Computed values

Ca₂PbSnO₆ (space group P2₁/c) was studied in AM05, where its hole effective mass mh* harmonically averaged over directions equals 4.195 m_0.
Within HSE06, CdZnSiGeAs₄ (space group I-4) is found to have a hole effective mass mh* harmonically averaged over directions of 0.162 m_0 and a CdZnSi₂As₄–CdZnGe₂As₄ mixing energy (I-4 endmembers as reference) of 1.774 meV/atom.
Within r2SCAN+SOC, GaAl₂P₂Sb (space group I-4m2) is found to have a hole effective mass mh* harmonically averaged over directions of 0.239 m_0.
Within r2SCAN+rVV10, MoTlOI4 (space group C2) (remark: not the ground state) is found to have a hole effective mass mh* harmonically averaged over directions of 0.664 m_0 and a max. atomic spin moment ms of 0.472 μB.
Within PBEsol+D3, In₃P₂As (space group C2) (remark: doubtful: the gap is so narrow that the bands may be inverted) is found to have a hole effective mass mh* harmonically averaged over directions of 0.048 m_0.
TeAsI (space group P21/m) was studied in r2SCAN+rVV10+SOC, where its hole effective mass mh* harmonically averaged over directions equals 0.801 m_0.
Within r2SCAN, hafnium germanate (space group P4/nbm) (remark: doubtful: two programs disagree under PBEsol) is found to have a hole effective mass mh* harmonically averaged over directions of 2.047 m_0.
BaSiTe₃ (space group P-1) was studied in HSE06 (remark: doubtful), where its hole effective mass mh* harmonically averaged over directions equals 1.014 m_0.